Ag3CoCl2F6 (P-1)
functional: r2SCAN+U
E above hull: 36 meV per atom
mass density: 4.97 g cm⁻³